Simulation summary

* first intermediate in the aqueous cleavage of the Ge-O bond of Ge(GeH3)3-OH (a cluster model of germanium) by HF2⁻, 3 further explicit waters, etchant at 1 mol/L, associative path; at this point: adduct: B3LYP-D4/C-PCM Ge-O distance (bond to the leaving group) 2.522 Å, Ge-F distance (new bond) 1.902 Å, angle between the new bond and the bond to the leaving group 177 degrees
* intermediate state in Ge-O bond cleavage by H$_{3}$PO$_{4}$(aq) in GeO$_{2}$ modeled as the cluster Ge(OH)$_{3}$-OGe(OH)$_{3}$, 3 further explicit waters, etchant at 1 mol/L, associative path; at this point: adduct: B3LYP-D4/C-PCM Ge-O distance (bond to the leaving group) 1.797 Å
* the second transition state in the aqueous cleavage of the Ge-O bond of Ge(OH)3-OSiH3 (a cluster model of SiGe's oxide) by H3PO4, 3 further explicit waters, etchant at 1 mol/L, associative path; at this point: H transfer: B3LYP-D4/C-PCM Ge-O distance (bond to the leaving group) 1.960 Å, magnitude of the imaginary frequency 549 cm-1
* second intermediate in the aqueous cleavage of the Ge-O bond of GeCl2(OH)-OGeH3 (a cluster model of GeO2) by acid hydrolysis with H3O⁺, 3 further explicit waters, etchant at 1 mol/L, associative path; at this point: adduct: B3LYP-D4/C-PCM Ge-O distance (bond to the leaving group) 1.846 Å
* intermediate in the aqueous cleavage of the Ge-O bond of Ge(GeH3)3-OH (a cluster model of germanium) by F⁻, 3 further explicit waters, etchant at 1 mol/L, associative path; at this point: adduct: B3LYP-D4/C-PCM Ge-O distance (bond to the leaving group) 1.977 Å, Ge-F distance (new bond) 2.256 Å, angle between the new bond and the bond to the leaving group 177 degrees
* the first transition state in the aqueous cleavage of the Ge-O bond of Ge(OH)2F-OSiH3 (a cluster model of SiGe's oxide) by HCl, 3 further explicit waters, etchant at 1 mol/L, its parts already together, associative path; at this point: Ge-Cl forms: B3LYP-D4/C-PCM Ge-O distance (bond to the leaving group) 1.741 Å, magnitude of the imaginary frequency 61 cm-1, Ge-Cl distance (forming bond) 3.275 Å, angle between the forming bond and the bond to the leaving group 83 degrees
* second transition state (TS2) in the mechanism by which HCl cleaves the Ge–O bond of Ge(OH)$_{3}$-OGeH$_{3}$ (a cluster representing GeO$_{2}$) in water, 3 further explicit waters, etchant at 1 mol/L, its parts already together, associative path; at this point: Ge-O breaks: B3LYP-D4/C-PCM Ge-O distance (bond to the leaving group) 2.466 Å, magnitude of the imaginary frequency 58 cm-1
* second transition state (TS2) in the mechanism by which HBr cleaves the Ge–O bond of Ge(OH)$_{3}$-OGe(OH)$_{3}$ (a cluster representing GeO$_{2}$) in water, 3 further explicit waters, etchant at 1 mol/L, its parts already together, associative path; at this point: H transfer: B3LYP-D4/C-PCM Ge-O distance (bond to the leaving group) 1.910 Å, magnitude of the imaginary frequency 505 cm-1
* first intermediate in the aqueous cleavage of the Ge-O bond of Ge(OH)2F-OGe(OH)3 (a cluster model of GeO2) by F⁻, 3 further explicit waters, etchant at 1 mol/L, associative path; at this point: adduct: B3LYP-D4/C-PCM Ge-O distance (bond to the leaving group) 1.788 Å
* the second transition state in the aqueous cleavage of the Ge-O bond of Ge(OH)2F-OSiH3 (a cluster model of SiGe's oxide) by F⁻, 3 further explicit waters, etchant at 1 mol/L, associative path; at this point: Ge-O forms: B3LYP-D4/C-PCM Ge-O distance (bond to the leaving group) 1.809 Å, magnitude of the imaginary frequency 88 cm-1, Ge-O distance (forming bond) 2.715 Å, angle between the forming bond and the bond to the leaving group 180 degrees
* second transition state in the aqueous cleavage of the Ge-O bond of Ge(OH)2F-OSiH3 (a cluster model of SiGe's oxide) by H2O2 (keeping its O-O bond), 3 further explicit waters, etchant at 1 mol/L, associative path; at this point: H transfer: B3LYP-D4/C-PCM Ge-O distance (bond to the leaving group) 1.928 Å, magnitude of the imaginary frequency 452 cm-1
* the fourth transition state in the aqueous cleavage of the Ge-O bond of Ge(OH)3-OGe(OH)3 (a cluster model of GeO2) by H2SO4, 3 further explicit waters, etchant at 1 mol/L, its parts already together, associative path; at this point: Ge-O breaks: B3LYP-D4/C-PCM Ge-O distance (bond to the leaving group) 2.449 Å, magnitude of the imaginary frequency 68 cm-1
* third transition state in the aqueous cleavage of the Ge-O bond of GeCl(OH)2-OGeH3 (a cluster model of GeO2) by acid hydrolysis with H3O⁺, 3 further explicit waters, etchant at 1 mol/L, associative path; at this point: Ge-O breaks: B3LYP-D4/C-PCM Ge-O distance (bond to the leaving group) 2.425 Å, magnitude of the imaginary frequency 78 cm-1
* third transition state in the aqueous cleavage of the Ge-O bond of GeCl2(OH)-OGeH3 (a cluster model of GeO2) by acid hydrolysis with H3O⁺, 3 further explicit waters, etchant at 1 mol/L, associative path; at this point: H transfer: B3LYP-D4/C-PCM Ge-O distance (bond to the leaving group) 1.968 Å, magnitude of the imaginary frequency 496 cm-1
* first intermediate in the aqueous cleavage of the Ge-O bond of GeH2(SiH3)-OH (a cluster model of SiGe) by F⁻, 3 further explicit waters, etchant at 1 mol/L, associative path; at this point: adduct: B3LYP-D4/C-PCM Ge-O distance (bond to the leaving group) 1.948 Å, Ge-F distance (new bond) 2.203 Å, angle between the new bond and the bond to the leaving group 175 degrees
* first intermediate in the aqueous cleavage of the Ge-O bond of GeCl2(OH)-OGeH3 (a cluster model of GeO2) by H2O2 (keeping its O-O bond), 3 further explicit waters, etchant at 1 mol/L, associative path; at this point: adduct: B3LYP-D4/C-PCM Ge-O distance (bond to the leaving group) 1.795 Å
* second transition state in the aqueous cleavage of the Ge-O bond of Ge(OH)3-OSiH3 (a cluster model of SiGe's oxide) by OH⁻, 3 further explicit waters, etchant at 1 mol/L, associative path; at this point: Ge-O breaks: B3LYP-D4/C-PCM Ge-O distance (bond to the leaving group) 2.559 Å, magnitude of the imaginary frequency 80 cm-1
* fourth transition state in the aqueous cleavage of the Ge-O bond of Ge(OH)2F-OGe(OH)3 (a cluster model of GeO2) by HF2⁻, 3 further explicit waters, etchant at 1 mol/L, associative path; at this point: Ge-O breaks: B3LYP-D4/C-PCM Ge-O distance (bond to the leaving group) 2.844 Å, magnitude of the imaginary frequency 47 cm-1
* intermediate state in Ge-O bond cleavage by Cl⁻(aq) in GeO$_{2}$ modeled as the cluster Ge(OH)$_{3}$-OGe(OH)$_{3}$, 3 further explicit waters, etchant at 1 mol/L, associative path; at this point: adduct: B3LYP-D4/C-PCM Ge-O distance (bond to the leaving group) 1.838 Å, Ge-Cl distance (new bond) 2.527 Å, angle between the new bond and the bond to the leaving group 179 degrees
* fourth transition state in the aqueous cleavage of the Ge-O bond of Ge(OH)F2-OGe(OH)3 (a cluster model of GeO2) by OH⁻, 3 further explicit waters, etchant at 1 mol/L, associative path; at this point: Ge-O forms: B3LYP-D4/C-PCM Ge-O distance (bond to the leaving group) 1.838 Å, magnitude of the imaginary frequency 90 cm-1, Ge-O distance (forming bond) 2.823 Å, angle between the forming bond and the bond to the leaving group 95 degrees
* the first intermediate in the aqueous cleavage of the Ge-O bond of GeF3-OSiH3 (a cluster model of SiGe's oxide) by water, 3 further explicit waters, in pure water, associative path; at this point: adduct: B3LYP-D4/C-PCM Ge-O distance (bond to the leaving group) 1.781 Å
* third intermediate in the aqueous cleavage of the Ge-O bond of GeCl(OH)2-OGeH3 (a cluster model of GeO2) by F⁻, 3 further explicit waters, etchant at 1 mol/L, associative path; at this point: adduct: B3LYP-D4/C-PCM Ge-O distance (bond to the leaving group) 2.056 Å, Ge-F distance (new bond) 1.854 Å, angle between the new bond and the bond to the leaving group 175 degrees
* TS3 structure on the Ge–O cleavage pathway of GeCl$_{3}$-OGeH$_{3}$ (a molecular model of GeO$_{2}$) reacting with H$_{3}$PO$_{4}$ in water, 3 further explicit waters, etchant at 1 mol/L, associative path; at this point: Ge-O breaks: B3LYP-D4/C-PCM Ge-O distance (bond to the leaving group) 2.689 Å, magnitude of the imaginary frequency 59 cm-1
* second transition state in the aqueous cleavage of the Ge-O bond of Ge(OH)3-OSiH3 (a cluster model of SiGe's oxide) by NH3, 3 further explicit waters, etchant at 1 mol/L, associative path; at this point: Ge-O forms: B3LYP-D4/C-PCM Ge-O distance (bond to the leaving group) 1.818 Å, magnitude of the imaginary frequency 72 cm-1, Ge-O distance (forming bond) 2.780 Å, angle between the forming bond and the bond to the leaving group 170 degrees